Computed values

* Al6P3As2Sb (space group #5), applied [010]–[001] shear of +1.2%: DFT (PBEsol) hole effective mass (harmonic mean over directions) 0.273 m_0, strain energy per atom 0.527 meV/atom, shear stress 0.623 GPa
* Sn2SSe3 (space group C2/m), +1% biaxial strain in the (100) plane: PBEsol+D3 (remark: doubtful) hole effective mass (harmonic mean over directions) 0.547 m_0
* La2ScAlO6 (space group #87): PW91 hole effective mass (harmonic mean over directions) 0.946 m_0
* NaAuBr2 (space group R-3m), at 1 GPa: DFT (PBEsol) (remark: doubtful) hole effective mass (harmonic mean over directions) 0.876 m_0
* Bi4S3Te3, sheet, +3% uniaxial strain in its plane, at right angles to a shortest lattice vector: DFT-LDA hole effective mass (harmonic mean over directions) 0.635 m_0
* HfGe2Si3N8 (space group #6), +0.8% isotropic strain within the (100) plane: DFT (PBEsol) (remark: doubtful) hole effective mass (harmonic mean over directions) 1.472 m_0
* Zn2SnGeO6 (space group #146), -0.8% isotropic strain within the (0001) plane: vdW-DF-cx (remark: doubtful) hole effective mass (harmonic mean over directions) 2.268 m_0
* MoWO6 (space group #99), -1.2% [110] uniaxial strain: GLLB-SC (remark: doubtful: the cells may differ in a second way, such as a distortion that only some of them made, so their differences needn't come from the stated change) hole effective mass (harmonic mean over directions) 2.089 m_0
* NaLiS2 (space group #194), biaxially strained by +3% in the (0001) plane, cell otherwise fixed: WC hole effective mass (harmonic mean over directions) 0.772 m_0, strain energy per atom 8.129 meV/atom, direction-averaged in-plane stress σ_ip (positive for tension) 2.093 GPa
* MgCdGe2O6 (space group #31): DFT (PBEsol) hole effective mass (harmonic mean over directions) 1.743 m_0
* Al2B3N4P (space group #8): DFT-LDA (remark: doubtful: the gap is so narrow that the bands may be inverted) hole effective mass (harmonic mean over directions) 0.438 m_0
* AlNbO4 (space group P-4m2): WC (remark: doubtful) hole effective mass (harmonic mean over directions) 1.020 m_0